cubic LaCr2Al20 (Fd-3m) was studied in r2SCAN meta-GGA, where its interband ε2 (0.5 eV) equals 168, its interband ε2 (0.75 eV) equals 135, its interband ε2 (1 eV) equals 94, its interband ε2 (1.25 eV) equals 58, its interband ε2 (1.5 eV) equals 43 and its interband ε2 (2 eV) equals 29.

Within r2SCAN meta-GGA, monoclinic Ta3NbRu (C2/m) is found to have an interband ε2 (3 eV) of 19 and an interband ε2 (5 eV) of 15.